MnAg2Au6Cu2 in C2/m, No. 12 by DFT (LDA) (remark: doubtful: it includes the strain energy of another functional's geometry) → energy of mixing from MnAu8Cu2 and MnAg8Cu2 in the C2/m structure -15.18 meV/atom